Compound; Space group; Functional; Remark; Formation energy referenced to the Cmcm phases of Pt3Ge2 and Pt3Si2 [meV/atom]
Pt3SiGe; Cmcm; PW91; doubtful: it includes the strain energy of another functional's geometry; -15.53